At the B3LYP-D4/C-PCM level, the first intermediate on the reaction path for Si–Ge cleavage by OH⁻(aq) in SiGe modeled as the Si(GeH3)(OH)2-GeH3 cluster (1 further explicit water, etchant at 1 mol/L, associative path; at this point: adduct) shows a Si–Ge(leaving group) distance of 2.414 Å.
At the B3LYP-D4/C-PCM level, the third TS in the aqueous hydrolytic cleavage of the Si-Ge bond of SiH(OH)2-GeH3 (a cluster model of SiGe) with NH3 as helper (3 further explicit waters, etchant at 1 mol/L, associative path; at this point: H transfer) shows a Si–Ge(leaving group) distance of 4.192 Å and an imaginary frequency magnitude of 1380 1/cm.
According to B3LYP-D4/C-PCM, the first intermediate in the aqueous cleavage of the Si-Ge bond of SiH2(OH)-GeH3 (a cluster model of SiGe) by water (helped by NH3) (3 further explicit waters, etchant at 1 mol/L, associative path; at this point: adduct) has a Si–Ge(leaving group) distance of 2.416 Å.
At the B3LYP-D4/C-PCM level, the second intermediate in the aqueous cleavage of the Si-Ge bond of Si(OH)2-Ge on an edge of a ten-atom cage cut from silicon and capped with H, as on a (100) face, with Si elsewhere (a cluster model of SiGe) by HF2⁻ (3 further explicit waters, etchant at 1 mol/L, associative path; at this point: with the bond broken and a new group on the center) shows a Si–Ge(leaving group) distance of 4.164 Å, a d(Si–F) of the new bond of 1.625 Å and a ∠(new bond, bond to LG) of 146 °.
According to B3LYP-D4/C-PCM, the third transition state in the aqueous cleavage of the Si-Ge bond of SiH2-Ge on an edge of a ten-atom cage cut from silicon and capped with H, as on a (100) face, with Si elsewhere (a cluster model of SiGe) by F⁻ (3 further explicit waters, etchant at 1 mol/L, associative path; at this point: Si-O forms and H transfer) has a Si–Ge(leaving group) distance of 4.253 Å, an imaginary frequency magnitude of 1489 1/cm, a silicon–oxygen separation along the forming bond of 1.954 Å and an angle θ between the incipient bond and the bond to the leaving group (LG) of 42 °.
According to B3LYP-D4/C-PCM, the second intermediate in the aqueous cleavage of the Si-Ge bond of Si(GeH3)3-GeH3 (a cluster model of SiGe) by F⁻ with NH4⁺ (3 further explicit waters, etchant at 1 mol/L, its parts already together, associative path; at this point: with the bond broken and a new group on the center) has a Si–Ge(leaving group) distance of 3.834 Å, a d(Si–F) of the new bond of 1.680 Å and a ∠(new bond, bond to LG) of 175 °.
At the B3LYP-D4/C-PCM level, the intermediate in the aqueous oxidation of the Si-Ge bond of Si(GeH3)2(OH)-GeH3 (a cluster model of SiGe) by H2SO5 (3 further explicit waters, etchant at 1 mol/L, its parts already together, multistep oxidation; at this point: adduct) shows a Si–Ge(leaving group) distance of 2.397 Å.
According to B3LYP-D4/C-PCM, the second transition state in the aqueous cleavage of the Si-Ge bond of SiH(GeH3)2-GeH3 (a cluster model of SiGe) by water (helped by H3PO4) (3 further explicit waters, etchant at 1 mol/L, direct path with no adduct; at this point: 3 H transfers) has a Si–Ge(leaving group) distance of 4.199 Å and an imaginary frequency magnitude of 1172 1/cm.
According to B3LYP-D4/C-PCM, the INT2 structure on the aqueous-phase pathway for Si–Ge scission of SiF3-Ge(SiH3)3 (a molecular model of SiGe) by the OH⁻ anion (3 further explicit waters, etchant at 1 mol/L, associative path; at this point: with the bond broken and a new group on the center) has a Si–Ge(leaving group) distance of 4.648 Å, a d(Si–O) of the new bond of 1.576 Å and a ∠(new bond, bond to LG) of 57 °.